Simulation summary

formula	symmetry	system	method	remark	result
Mg7ZnO8	P2/m	As substituting for O (site 4 of 4), 1 in 16	PBEsol	-	energy of substitution 10.24 eV
triclinic As4PdPt	P-1, triclinic	-	r²SCAN	-	computed energy gap 0.63 eV
fluorite-type cobalt disilicide(110)	-	slab thickness = 7.5 Å	PBE	-	D(E) averaged from about 0.2 eV below to about 0.2 eV above E_F 0.631 states/eV per atom
InGaAlSb3	Imm2	(100) surface, 6.7 Å film	PBE+D3	doubtful	electron work function 4.60 eV